Task: estimate the r2SCAN+U+rVV10 result for Cu(AsF6)2 in P-1.
Answer: computed smallest valence-to-conduction band separation at the same k-point 3.03 eV